Simulation summary

A Sr-for-Hf substitution paired with the H interstitial in monoclinic HfO2 (charge 0, spin 1/2, about C1 symmetry, nucleus: Hf with 7 O at 2.02 to 2.44 Å, 2.03 Å from the atom with the most spin) was studied in r²SCAN on HSE06 geometries (remark: this charge is never the stable one; the isotropic part lacks core polarization), where its ¹⁷⁷Hf isotropic hyperfine parameter a_iso equals -21.3 MHz and its axial part (A∥ − A_iso)/2 of the ¹⁷⁷Hf hyperfine tensor equals -0.82 MHz. The band of the antisymmetric deformation of CH3 bonded to C (mixed with the scissor of CH2 bonded to C and N; 4 modes per cell) at the reacting site after the step O-SiMe3* + SiH2(NEt2)2 → O-SiH2(NEt2)* + SiMe3(NEt2) (earlier: SiMe3(NMe2) binds at O-H and loses NMe2 as HNMe2) on hydroxylated α-cristobalite SiO2(101) (single silanols, 4.9 OH/nm²) (computational cell 1.6 nm² in area) was studied in PBEsol (remark: not checked against measurements; the product may have lower forms; rough, from few k-points), where its absolute IR intensity A per cell (E ∥ surface, both directions summed) equals 32 km/mol.